Relaxed structures from a DFT study of Hf on Al's site next to a vacancy of Al in Al2O3 (R-3c)

They can include metastable forms and reference structures, such as a clean host or a free molecule. Learned potentials proposed many of the starting structures, and made any amorphous part.

A periodic cell (Al74HfO114, net moment 2 μB), relaxed in HSE06:
189
Lattice="4.7529 10.9763 -4.3267 7.1293 -9.6043 -4.3267 -11.8822 -1.372 -4.3267" pbc="T T T"
O -0.729 -1.488 -11.9
O 1.647 0.11 -11.898
O -0.929 1.38 -11.887
Al -0.004 -0.001 -11.065
Al 0.007 -2.749 -10.574
Al -2.383 1.372 -10.572
Al 2.378 1.368 -10.58
O 3.302 -0.012 -9.752
O 5.49 1.251 -9.756
O -1.641 -5.361 -9.707
O -3.837 -4.072 -9.679
O 0.928 -4.118 -9.73
O 3.111 -2.86 -9.741
O -1.637 -2.843 -9.729
O -4.019 -1.254 -9.737
O 0.732 -1.263 -9.743
O 5.488 -1.273 -9.744
O -1.456 -0.003 -9.74
O -4.027 1.265 -9.731
O 0.725 1.259 -9.74
O -1.662 2.859 -9.74
O 3.101 2.856 -9.736
O -3.847 4.122 -9.73
O 0.921 4.126 -9.729
O -1.66 5.381 -9.728
Al -4.75 -5.472 -8.881
Al -0.004 -5.491 -8.888
Al -2.375 -1.372 -8.893
Al 2.382 -1.375 -8.903
Al 7.135 -1.38 -8.887
Al -4.766 2.744 -8.886
Al 4.759 2.733 -8.919
Al -0.007 2.751 -8.93
Al -2.387 6.861 -8.898
Al -4.746 -8.209 -8.377
Al -2.372 -4.122 -8.405
Al 2.374 -4.117 -8.413
Al -4.751 -0.002 -8.413
Al -0.001 -0.005 -8.428
Al 4.768 -0.017 -8.436
Al 9.502 0.007 -8.41
Al -2.388 4.117 -8.419
Al 2.381 4.113 -8.411
Al -4.765 8.235 -8.415
O -0.923 -9.609 -7.566
O -0.726 -6.748 -7.557
O 1.457 -5.483 -7.564
O -5.487 -4.228 -7.556
O -0.722 -4.224 -7.561
O 4.016 -4.216 -7.571
O -3.086 -2.631 -7.558
O 1.65 -2.629 -7.576
O 6.406 -2.625 -7.571
O -5.641 -1.399 -7.58
O -0.914 -1.366 -7.573
O 3.838 -1.383 -7.594
O 8.586 -1.347 -7.563
O -3.104 -0.117 -7.573
O 1.653 -0.112 -7.595
O 6.404 -0.112 -7.578
O -5.452 1.48 -7.553
O -0.758 1.476 -7.601
O 4.055 1.471 -7.647
O 8.776 1.489 -7.57
O -3.296 2.75 -7.569
O 1.429 2.744 -7.591
O 6.217 2.745 -7.579
O -5.491 3.994 -7.563
O -0.738 4.007 -7.6
O 4.044 4.025 -7.605
O 8.768 4.008 -7.566
O -7.849 5.586 -7.562
O -3.105 5.6 -7.568
O -5.672 6.853 -7.574
O -0.927 6.868 -7.578
O -3.106 8.119 -7.583
O -3.103 -8.346 -7.549
O -5.494 -6.742 -7.539
O -3.3 -5.476 -7.545
O 1.66 5.586 -7.531
Al 2.423 1.366 -6.815
Al -0.02 5.516 -6.767
Al 4.785 5.486 -6.782
Al -7.139 -6.859 -6.727
Al -2.377 -6.854 -6.73
Al 2.373 -6.861 -6.734
Al -4.735 -2.752 -6.737
Al 0.003 -2.739 -6.734
Al 4.76 -2.739 -6.736
Al 9.513 -2.709 -6.703
Al -2.4 1.362 -6.733
Al 7.131 1.368 -6.73
Al -4.759 5.481 -6.731
Al -2.374 9.602 -6.741
Al -7.07 1.396 -6.65
Al -9.527 2.814 -6.358
Al -2.375 -1.372 -6.254
Al 2.384 -1.376 -6.259
Al -0.051 2.681 -6.331
Al 4.778 2.755 -6.285
Al -2.382 6.862 -6.26
Al 2.335 6.922 -6.286
Al 7.127 6.859 -6.259
Al 2.379 -9.604 -6.25
Al -4.761 -5.487 -6.246
Al 0.003 -5.485 -6.25
Al 4.728 -5.46 -6.241
Al -7.098 -1.383 -6.237
Al 7.14 -1.37 -6.246
Al -4.735 2.753 -6.239
O 3.137 2.616 -5.614
O 3.15 0.076 -5.461
O 0.863 1.355 -5.467
O 3.105 -8.12 -5.406
O 0.925 -6.861 -5.413
O 5.632 -6.843 -5.382
O -1.65 -5.598 -5.405
O 3.095 -5.594 -5.408
O -8.789 -4.009 -5.41
O -4.022 -4.009 -5.394
O 0.73 -4.001 -5.407
O 5.473 -3.995 -5.396
O -6.203 -2.752 -5.406
O -1.451 -2.736 -5.413
O 3.298 -2.744 -5.41
O -8.779 -1.479 -5.421
O -4.021 -1.485 -5.405
O 0.731 -1.481 -5.41
O 5.491 -1.495 -5.415
O -6.384 0.103 -5.379
O -1.656 0.109 -5.409
O -8.589 1.363 -5.401
O -3.827 1.37 -5.403
O 5.683 1.368 -5.416
O -6.364 2.628 -5.36
O -1.658 2.627 -5.416
O -4.014 4.233 -5.404
O 0.504 4.227 -5.425
O 5.473 4.226 -5.41
O -1.429 5.459 -5.411
O 3.414 5.664 -5.432
O 0.733 6.741 -5.411
O 5.437 6.738 -5.419
O 3.098 8.354 -5.412
O 0.92 9.602 -5.412
O 7.827 -5.581 -5.333
Al 4.746 -8.23 -4.553
Al -2.361 -4.111 -4.586
Al 2.377 -4.109 -4.574
Al -9.515 0.015 -4.566
Al -4.746 0 -4.556
Al -0.018 -0.013 -4.562
Al 4.784 -0.031 -4.589
Al 4.741 8.215 -4.552
Al -2.367 4.115 -4.548
Al 2.382 -6.864 -4.096
Al -4.755 -2.737 -4.098
Al 0.001 -2.736 -4.093
Al 4.753 -2.748 -4.085
Al -7.138 1.369 -4.063
Al -2.378 1.376 -4.085
Hf 2.412 1.671 -4.054
Al 4.687 5.372 -4.01
Al 0.096 5.491 -3.997
O 1.662 -5.374 -3.254
O -0.924 -4.108 -3.271
O -3.108 -2.848 -3.252
O 3.826 -4.114 -3.242
O 1.645 -2.859 -3.242
O -5.476 -1.267 -3.247
O -0.742 -1.263 -3.247
O 4.029 -1.258 -3.247
O -3.299 0.003 -3.243
O 1.422 -0.025 -3.233
O 4.172 1.248 -3.202
O -5.479 1.256 -3.233
O -0.746 1.264 -3.228
O -3.11 2.859 -3.244
O 3.871 4.036 -3.157
O -0.956 4.143 -3.22
O 1.444 2.981 -3.083
O 1.626 5.491 -3.131
Al -2.379 -1.354 -2.4
Al 2.375 -1.375 -2.402
Al -0.107 2.771 -2.308
Al -0.007 -0.001 -1.907
O 0.914 -1.383 -1.073
O -1.657 -0.108 -1.075
O 0.694 1.473 -1.039

A periodic cell (Al74HfO114, charge -1, net moment 1 μB), relaxed in HSE06:
189
Lattice="4.7529 10.9763 -4.3267 7.1293 -9.6043 -4.3267 -11.8822 -1.372 -4.3267" pbc="T T T"
O -0.732 -1.501 -11.903
O 1.645 0.097 -11.934
O -0.945 1.363 -11.815
Al 0.017 -0.053 -11.063
Al -0.025 2.727 -10.911
Al 0.009 -2.755 -10.578
Al 2.418 1.339 -10.613
Al -2.403 1.332 -10.537
O 0.867 4.107 -9.969
O 0.719 1.275 -9.873
O -1.637 2.863 -9.871
O -1.633 -5.369 -9.755
O 0.726 -1.266 -9.755
O 3.154 2.823 -9.767
O -3.834 4.118 -9.762
O -3.832 -4.126 -9.745
O 0.932 -4.125 -9.748
O -1.647 -2.854 -9.744
O 3.095 -2.853 -9.739
O -4.023 -1.264 -9.726
O 5.477 -1.255 -9.727
O -1.465 -0.008 -9.712
O 3.3 -0.011 -9.734
O -4.037 1.258 -9.729
O 5.49 1.255 -9.729
O -1.644 5.389 -9.722
Al -4.73 -5.618 -8.923
Al 0.004 -5.488 -8.912
Al -2.359 -1.37 -8.874
Al 2.346 -1.367 -8.895
Al 7.123 -1.368 -8.876
Al 4.779 2.728 -8.884
Al -4.723 2.768 -8.89
Al -2.382 6.843 -8.874
Al -2.389 -4.102 -8.446
Al 2.373 -4.116 -8.433
Al -4.758 0.001 -8.404
Al 4.748 -0.009 -8.414
Al 9.504 -0.008 -8.412
Al -0.025 0.159 -8.414
Hf 2.126 4 -8.367
Al -2.19 4.051 -8.425
Al -4.747 8.245 -8.435
O -0.915 -9.618 -7.573
O -0.71 -6.742 -7.595
O -3.303 -5.47 -7.636
O 1.459 -5.489 -7.578
O -5.487 -4.209 -7.571
O -0.726 -4.219 -7.596
O 4.016 -4.203 -7.58
O -3.107 -2.632 -7.572
O 1.643 -2.646 -7.578
O 6.406 -2.633 -7.555
O -5.683 -1.368 -7.566
O -0.926 -1.356 -7.577
O 3.826 -1.376 -7.573
O 8.586 -1.367 -7.568
O -3.133 -0.12 -7.553
O 1.643 -0.136 -7.584
O 6.397 -0.12 -7.564
O -5.475 1.489 -7.568
O 4.039 1.467 -7.556
O 8.77 1.467 -7.554
O -3.27 2.748 -7.598
O 6.216 2.734 -7.569
O -5.469 4.008 -7.576
O 4.06 3.995 -7.557
O 8.76 4.001 -7.613
O -7.849 5.596 -7.581
O -3.073 5.582 -7.571
O -5.664 6.855 -7.584
O -3.111 8.12 -7.568
O -3.108 -8.349 -7.497
O -5.517 -6.757 -7.529
O -0.658 4.079 -7.496
O 1.585 5.736 -7.543
O -0.928 6.895 -7.549
O -0.804 1.408 -7.446
O 1.468 2.518 -7.409
Al -2.353 -6.809 -6.839
Al -0.016 -2.723 -6.756
Al -4.724 5.488 -6.755
Al -7.192 -6.857 -6.742
Al 2.362 -6.866 -6.722
Al -4.757 -2.722 -6.731
Al 4.758 -2.718 -6.73
Al 9.509 -2.744 -6.739
Al -7.131 1.371 -6.73
Al -2.399 1.361 -6.711
Al 7.12 1.354 -6.721
Al -0.054 5.529 -6.652
Al 4.759 5.497 -6.726
Al -2.371 9.602 -6.736
Al 2.412 1.263 -6.641
Al -0.043 2.691 -6.363
Al 0.004 -5.468 -6.265
Al -4.808 -5.414 -6.304
Al 4.701 -5.399 -6.312
Al -2.377 -1.356 -6.252
Al 2.362 -1.407 -6.256
Al -4.75 2.75 -6.256
Al -9.503 2.755 -6.269
Al 2.382 -9.6 -6.244
Al -7.151 -1.373 -6.228
Al 7.14 -1.386 -6.231
Al 4.766 2.737 -6.228
Al -2.392 6.873 -6.248
Al 2.368 6.896 -6.235
Al 7.128 6.864 -6.247
O 5.532 -6.892 -5.554
O -1.666 -5.55 -5.474
O 7.871 -5.548 -5.544
O 3.107 -8.123 -5.397
O 0.913 -6.858 -5.41
O 3.085 -5.583 -5.425
O -8.775 -4.009 -5.41
O -4.026 -3.994 -5.413
O 0.721 -4 -5.414
O 5.476 -4.019 -5.396
O 3.299 -2.753 -5.413
O -6.215 -2.743 -5.397
O -1.454 -2.727 -5.419
O -8.793 -1.48 -5.409
O -4.034 -1.478 -5.407
O 0.719 -1.495 -5.414
O 5.481 -1.488 -5.404
O -6.403 0.113 -5.407
O 3.117 0.064 -5.398
O -8.598 1.38 -5.394
O -3.844 1.383 -5.4
O 5.677 1.361 -5.398
O -6.399 2.631 -5.417
O -1.666 2.632 -5.392
O 3.141 2.608 -5.376
O -4.012 4.224 -5.403
O 0.74 4.231 -5.413
O 5.494 4.23 -5.403
O -1.465 5.53 -5.369
O 3.296 5.483 -5.436
O 5.478 6.745 -5.415
O 0.725 6.773 -5.386
O 3.106 8.351 -5.404
O 0.919 9.607 -5.399
O -1.683 0.086 -5.349
O 0.926 1.339 -5.348
Al -2.369 -4.061 -4.587
Al 2.365 -4.113 -4.566
Al -4.754 0.009 -4.561
Al -0.007 0 -4.561
Al -9.648 0.05 -4.584
Al -2.345 4.118 -4.589
Al 2.371 4.098 -4.572
Al 4.761 8.229 -4.566
Al 4.777 -8.251 -4.488
Al 4.753 -0.01 -4.545
Al 2.373 -6.864 -4.097
Al -4.761 -2.733 -4.082
Al 0.003 -2.736 -4.094
Al 4.764 -2.75 -4.087
Al -7.146 1.349 -4.099
Al -2.358 1.375 -4.081
Al 2.351 1.365 -4.052
Al 0.016 5.472 -4.053
Al 4.758 5.48 -4.089
O 1.643 -5.378 -3.255
O -0.929 -4.113 -3.258
O 3.819 -4.107 -3.255
O -3.1 -2.809 -3.253
O 1.46 -0.047 -3.269
O 1.674 2.866 -3.259
O 1.684 5.401 -3.285
O 1.645 -2.863 -3.248
O -5.48 -1.251 -3.241
O -0.732 -1.266 -3.235
O 4.029 -1.271 -3.241
O -3.308 0.018 -3.229
O -5.492 1.264 -3.242
O -0.743 1.268 -3.222
O 4.02 1.251 -3.234
O -3.103 2.854 -3.215
O -0.937 4.118 -3.246
O 3.847 4.118 -3.248
Al 2.376 -1.374 -2.403
Al -2.378 -1.347 -2.4
Al 0.07 2.736 -2.307
Al 0.006 -0.007 -1.931
O 0.742 1.425 -1.199
O 0.917 -1.396 -1.092
O -1.65 -0.107 -1.055

A periodic cell (Al74HfO114, charge -2), relaxed in HSE06:
189
Lattice="4.7529 10.9763 -4.3267 7.1293 -9.6043 -4.3267 -11.8822 -1.372 -4.3267" pbc="T T T"
O -0.743 -1.484 -11.891
O 1.594 0.13 -11.923
O -0.931 1.378 -11.901
Al -0.006 0 -11.055
Al 4.752 0.006 -10.852
Al 0.008 -2.727 -10.555
Al -2.376 1.371 -10.577
Al 2.368 1.367 -10.591
O 3.21 0.01 -9.845
O -4.021 1.259 -9.759
O 5.535 1.334 -9.845
O -1.654 5.381 -9.762
O -1.64 -5.372 -9.734
O -3.822 -4.122 -9.734
O 0.919 -4.117 -9.734
O -1.644 -2.853 -9.719
O 3.11 -2.855 -9.718
O -4.013 -1.274 -9.712
O 0.73 -1.254 -9.731
O -1.463 -0.001 -9.735
O 0.703 1.274 -9.745
O 3.105 2.848 -9.713
O -1.651 2.86 -9.743
O -3.838 4.103 -9.731
O 0.927 4.111 -9.731
Al -4.71 -5.524 -8.911
Al 0.009 -5.498 -8.887
Al -2.389 -1.359 -8.869
Al 2.484 -1.281 -8.906
Al 6.996 -1.313 -8.92
Al 4.778 2.602 -8.894
Al -4.749 2.704 -8.893
Al -0.002 2.741 -8.893
Al -2.389 6.884 -8.889
Al -4.751 -8.243 -8.423
Al -2.363 -4.117 -8.406
Al 2.365 -4.092 -8.425
Al -4.904 -0.129 -8.429
Al 0.006 -0.011 -8.433
Al 9.49 -0.011 -8.419
Al -2.386 4.117 -8.418
Al 2.402 4.105 -8.412
Al -4.728 8.266 -8.359
O -0.936 -9.593 -7.566
O -3.12 -8.334 -7.563
O -5.478 -6.744 -7.586
O -0.706 -6.749 -7.558
O -3.259 -5.518 -7.578
O 1.464 -5.475 -7.573
O -0.722 -4.235 -7.566
O 4.024 -4.244 -7.597
O 1.631 -2.633 -7.57
O 6.426 -2.644 -7.628
O -0.919 -1.367 -7.564
O 8.612 -1.38 -7.564
O -3.132 -0.131 -7.571
O 1.631 -0.106 -7.598
O -5.49 1.458 -7.6
O -0.738 1.477 -7.583
O 8.791 1.488 -7.58
O -3.299 2.735 -7.58
O 1.443 2.752 -7.576
O 6.217 2.763 -7.6
O -5.477 3.999 -7.572
O -0.734 3.998 -7.584
O 4.024 4.013 -7.555
O 8.774 4.011 -7.583
O -7.847 5.603 -7.564
O -3.111 5.584 -7.574
O 1.659 5.589 -7.57
O -0.913 6.812 -7.619
O -5.679 6.872 -7.558
O -3.098 8.102 -7.57
O -5.331 -4.242 -7.542
O -3.071 -2.646 -7.545
O -5.645 -1.471 -7.498
O 3.826 -1.371 -7.49
O 6.424 -0.099 -7.501
O 4.02 1.496 -7.477
Al 4.79 -2.791 -6.838
Al -2.394 1.349 -6.752
Al -7.128 -6.872 -6.727
Al -2.352 -6.879 -6.723
Al 2.375 -6.859 -6.739
Al -0.008 -2.752 -6.731
Al 9.528 -2.754 -6.73
Al -7.128 1.397 -6.704
Al 2.325 1.382 -6.733
Al 7.158 1.422 -6.747
Al -4.754 5.49 -6.729
Al 0.003 5.487 -6.742
Al 4.74 5.495 -6.728
Al -4.692 -2.715 -6.647
Al 4.753 0.029 -6.584
Al -7.151 -1.306 -6.358
Al 2.376 -9.594 -6.272
Al 4.764 -5.503 -6.266
Al 2.326 -1.393 -6.281
Al 7.223 -1.362 -6.301
Al -9.491 2.735 -6.254
Al -4.75 2.736 -6.257
Al -0.011 2.741 -6.252
Al -2.373 6.857 -6.274
Al -4.717 -5.5 -6.232
Al 0.006 -5.506 -6.238
Al -2.362 -1.364 -6.242
Al 4.733 2.792 -6.248
Al 2.361 6.862 -6.23
Al 7.114 6.854 -6.228
O 5.496 -1.439 -5.635
O 5.531 -4.017 -5.471
O 3.118 0.105 -5.538
O 5.673 1.359 -5.545
O -1.616 8.263 -5.525
O 3.125 -8.104 -5.427
O 0.927 -6.862 -5.408
O 5.68 -6.857 -5.414
O -1.643 -5.601 -5.401
O 3.112 -5.588 -5.413
O 7.87 -5.608 -5.421
O -8.817 -4.024 -5.372
O -4.002 -4.014 -5.388
O 0.716 -4.009 -5.4
O -6.212 -2.758 -5.418
O 3.241 -2.773 -5.434
O -1.451 -2.746 -5.397
O -3.986 -1.491 -5.367
O 0.714 -1.483 -5.402
O -6.393 0.126 -5.397
O -1.639 0.116 -5.41
O -8.589 1.419 -5.354
O -3.827 1.363 -5.421
O 0.917 1.375 -5.426
O -6.391 2.646 -5.417
O -1.655 2.627 -5.421
O 3.104 2.643 -5.385
O -4.027 4.223 -5.418
O 0.732 4.223 -5.418
O 5.484 4.24 -5.403
O -1.456 5.463 -5.433
O 3.293 5.489 -5.398
O 0.722 6.751 -5.417
O 5.469 6.752 -5.397
O 3.103 8.345 -5.402
O 0.918 9.611 -5.395
O -8.813 -1.475 -5.349
Al 4.749 -8.225 -4.571
Al 2.348 -4.136 -4.558
Al -9.492 0.01 -4.555
Al -4.766 -0.011 -4.563
Al 0.018 0.024 -4.563
Al -2.375 4.11 -4.587
Al 2.374 4.097 -4.551
Al -2.373 -4.119 -4.546
Al 4.746 8.24 -4.545
Al 2.36 -6.862 -4.11
Al -0.01 -2.733 -4.08
Al -7.125 1.343 -4.065
Al 2.529 1.313 -4.088
Al -2.382 1.37 -4.1
Al 0.019 5.495 -4.123
Al 4.757 5.49 -4.083
Al -4.78 -2.739 -4.047
Hf 4.775 -2.47 -4.035
O -5.47 -1.251 -3.252
O 1.435 0.016 -3.255
O -5.447 1.294 -3.291
O -3.098 2.86 -3.255
O 1.665 2.851 -3.252
O -0.91 4.111 -3.269
O 1.636 -5.376 -3.244
O -0.925 -4.109 -3.236
O 3.804 -4.141 -3.228
O -3.107 -2.862 -3.228
O 1.626 -2.857 -3.225
O -0.739 -1.252 -3.242
O -3.283 0.006 -3.244
O -0.738 1.273 -3.25
O 3.837 4.145 -3.23
O 1.652 5.377 -3.245
O 3.821 -1.158 -3.079
O 3.997 1.363 -3.118
Al -2.387 -1.372 -2.398
Al 0.026 2.747 -2.429
Al 2.264 -1.346 -2.304
Al -0.027 0.028 -1.926
O 0.871 -1.359 -1.07
O -1.657 -0.105 -1.081
O 0.723 1.497 -1.088

A periodic cell (Al74HfO114, net moment 2 μB), relaxed in DD-r2SCAN (32.2% exact exchange):
189
Lattice="4.7188 10.8976 -4.2966 7.0782 -9.5354 -4.2966 -11.797 -1.3622 -4.2966" pbc="T T T"
O -0.724 -1.481 -11.82
O 1.635 0.107 -11.817
O -0.922 1.368 -11.807
Al -0.004 -0.004 -10.99
Al 0.007 -2.731 -10.505
Al -2.365 1.36 -10.502
Al 2.362 1.357 -10.509
O 0.92 -4.09 -9.664
O -1.624 -2.824 -9.665
O 3.086 -2.839 -9.674
O 0.726 -1.256 -9.677
O 5.448 -1.264 -9.677
O -3.99 -1.246 -9.67
O -1.446 -0.005 -9.675
O 3.277 -0.012 -9.685
O 0.72 1.248 -9.676
O 5.451 1.243 -9.689
O -3.997 1.255 -9.665
O -1.649 2.836 -9.673
O 3.079 2.835 -9.669
O -3.819 4.09 -9.663
O 0.914 4.095 -9.663
O -1.647 5.342 -9.66
O -1.628 -5.325 -9.641
O -3.81 -4.043 -9.612
Al -0.007 2.729 -8.871
Al 4.725 2.714 -8.857
Al -0.004 -5.452 -8.826
Al -4.716 -5.433 -8.818
Al -2.357 -1.365 -8.832
Al 2.365 -1.367 -8.841
Al 7.082 -1.369 -8.824
Al -4.729 2.722 -8.825
Al -2.37 6.811 -8.834
Al 2.357 -4.088 -8.356
Al -4.716 -0.003 -8.356
Al -0.001 -0.009 -8.374
Al 4.733 -0.016 -8.378
Al 9.436 0.003 -8.353
Al -2.37 4.086 -8.361
Al 2.364 4.082 -8.354
Al -4.73 8.174 -8.358
Al -4.713 -8.151 -8.321
Al -2.355 -4.094 -8.348
O -0.754 1.46 -7.552
O 4.025 1.461 -7.594
O 4.014 4.001 -7.551
O -0.916 -9.541 -7.514
O -3.081 -8.287 -7.497
O -5.456 -6.695 -7.487
O -0.721 -6.701 -7.506
O -3.275 -5.438 -7.493
O 1.447 -5.444 -7.513
O -5.449 -4.199 -7.504
O -0.717 -4.194 -7.509
O 3.986 -4.185 -7.519
O -3.064 -2.614 -7.507
O 1.637 -2.612 -7.523
O 6.357 -2.604 -7.518
O -5.598 -1.391 -7.528
O -0.907 -1.358 -7.521
O 3.811 -1.373 -7.541
O 8.525 -1.339 -7.512
O -3.082 -0.117 -7.522
O 1.641 -0.112 -7.544
O 6.358 -0.11 -7.526
O -5.412 1.468 -7.501
O 8.713 1.476 -7.52
O -3.271 2.729 -7.517
O 1.419 2.719 -7.543
O 6.173 2.726 -7.527
O -5.449 3.964 -7.51
O -0.732 3.975 -7.543
O 8.705 3.978 -7.514
O -7.793 5.54 -7.515
O 1.64 5.542 -7.477
O -3.083 5.558 -7.517
O -5.631 6.802 -7.523
O -0.921 6.82 -7.527
O -3.085 8.06 -7.529
Al 2.406 1.355 -6.769
Al -7.09 -6.81 -6.68
Al -2.361 -6.806 -6.684
Al 2.357 -6.812 -6.688
Al -4.7 -2.734 -6.69
Al 0.004 -2.722 -6.687
Al 4.724 -2.719 -6.687
Al 9.445 -2.692 -6.658
Al -2.383 1.35 -6.687
Al 7.08 1.358 -6.684
Al -4.724 5.441 -6.684
Al 4.756 5.45 -6.731
Al -0.03 5.476 -6.717
Al -2.357 9.531 -6.694
Al -7.017 1.384 -6.603
Al -0.049 2.648 -6.296
Al -9.461 2.793 -6.316
Al 2.306 6.872 -6.251
Al 2.361 -9.536 -6.208
Al -4.727 -5.449 -6.204
Al 0.003 -5.447 -6.208
Al 4.693 -5.421 -6.202
Al -7.047 -1.374 -6.194
Al -2.358 -1.364 -6.212
Al 2.366 -1.367 -6.217
Al 7.089 -1.361 -6.203
Al -4.7 2.732 -6.197
Al 4.742 2.735 -6.244
Al -2.365 6.808 -6.211
Al 7.072 6.81 -6.209
O 3.11 2.604 -5.579
O 3.084 -8.063 -5.37
O 0.918 -6.813 -5.377
O -1.638 -5.558 -5.368
O 3.073 -5.554 -5.372
O -8.724 -3.981 -5.373
O -3.993 -3.982 -5.358
O 0.724 -3.975 -5.368
O 5.434 -3.968 -5.36
O -6.159 -2.733 -5.369
O -1.442 -2.719 -5.375
O 3.273 -2.725 -5.372
O -8.716 -1.468 -5.384
O -3.992 -1.475 -5.369
O 0.726 -1.472 -5.373
O 5.452 -1.485 -5.377
O -1.643 0.107 -5.373
O 3.13 0.077 -5.424
O 0.858 1.339 -5.432
O -8.528 1.352 -5.365
O -3.799 1.36 -5.366
O 5.641 1.358 -5.38
O -1.64 2.611 -5.38
O -3.984 4.201 -5.368
O 0.525 4.177 -5.382
O 5.432 4.195 -5.372
O -1.418 5.424 -5.379
O 3.361 5.606 -5.388
O 0.724 6.691 -5.373
O 5.401 6.683 -5.387
O 3.075 8.284 -5.376
O 0.913 9.531 -5.376
O 5.59 -6.795 -5.347
O 7.77 -5.541 -5.296
O -6.337 0.101 -5.341
O -6.318 2.609 -5.325
Al -2.346 -4.083 -4.556
Al 4.752 -0.031 -4.556
Al 4.712 -8.173 -4.522
Al 2.36 -4.08 -4.539
Al -9.447 0.013 -4.534
Al -4.71 0 -4.524
Al -0.018 -0.016 -4.53
Al -2.348 4.091 -4.521
Al 4.711 8.148 -4.526
Al 2.365 -6.815 -4.07
Al -4.723 -2.717 -4.073
Al 0.001 -2.72 -4.064
Al 4.718 -2.73 -4.057
Al -2.36 1.367 -4.059
Al -7.087 1.358 -4.036
Hf 2.397 1.66 -4.024
Al 4.66 5.331 -3.981
Al 0.091 5.457 -3.967
O 1.652 -5.338 -3.233
O -0.921 -4.082 -3.244
O 3.8 -4.084 -3.219
O -3.089 -2.827 -3.231
O 1.632 -2.839 -3.221
O -5.437 -1.259 -3.225
O -0.738 -1.257 -3.225
O 4 -1.25 -3.225
O -3.274 0.003 -3.222
O 1.412 -0.028 -3.211
O -5.439 1.247 -3.212
O 4.148 1.237 -3.179
O -0.741 1.254 -3.207
O -3.087 2.838 -3.224
O -0.948 4.114 -3.202
O 1.43 2.96 -3.061
O 3.844 4.002 -3.139
O 1.609 5.452 -3.109
Al 2.359 -1.367 -2.385
Al -2.362 -1.346 -2.384
Al -0.108 2.751 -2.292
Al -0.006 -0.003 -1.895
O 0.907 -1.375 -1.068
O -1.645 -0.11 -1.069
O 0.689 1.461 -1.033
